LaYRuPd in F-43m / DFT (r2SCAN) / mean atomic volume: 21.9 A^3/atom